Simulation summary

With ωB97M-V//ωB97X-D3(BJ), we obtain for the gas-phase dissociative ionization e⁻ + Al(EtCp)Me → Al(EtCp) + CH3⁺ + 2 e⁻ (remark: not checked against measurements) a thermochemical threshold energy at 0 K of 10.69 eV.

Calculations on a Ga_Si center in low quartz (SiO₂) (in its lowest form at each charge) with r2SCAN (remark: not checked against measurements) yield a relaxation volume (charge -1, Fermi level at the valence band top) of 9.4 Å³, a relaxation volume (charge -1, Fermi level at the conduction band bottom) of -5.5 Å³, a slope of the formation energy with tensile biaxial strain in the (001) plane (charge -1, Fermi level at the valence band top) of -46 meV/%, a slope of the formation energy with tensile strain under uniaxial stress along [100] (charge -1, Fermi level at the valence band top, minimum over orientations) of -28 meV/% and a slope of the formation energy with tensile strain under uniaxial stress along [100] (charge -1, Fermi level at the valence band top, maximum over orientations) of -2 meV/%.

Calculations on an H atom (of a hydroxyl; nearest O at 0.966 and 2.48 Å; its O has Ga at 2.05 Å (which has 5 O), Ga at 2.10 Å (5 O), Zn at 2.18 Å (4 O)) at interstitial H (charge -1; as a hydroxyl; nearest metals Ga at 2.5 Å, Ga at 2.6 Å, Zn at 2.6 Å, Ga at 2.8 Å and Zn at 2.9 Å) in amorphous InGaZnO4 (cooled at 270 K/ps) with r2SCAN (remark: such values missed their lab check, which had only other elements; a learned potential made the glass; it may ionize in a larger cell; metals trap two of the electrons, and in HSE06 such forms are almost never as stable as charge +1) yield a quadrupole coupling C_Q of ²H of 0.300 MHz and a field-gradient asymmetry η of 0.04.

Calculations on an O atom (bonded to C, and to Al of the surface) of intact adsorbed HCOOH on bare (110) face of NiAl (coverage 1.08 per nm²) with PBEsol ΔSCF on r2SCAN+rVV10 geometries (remark: not checked against measurements) yield a core-level O 1s binding-energy shift (relative to O bonded to C in gaseous HCOOH, after adding the adsorbate-free surface's work function) of -3.35 eV.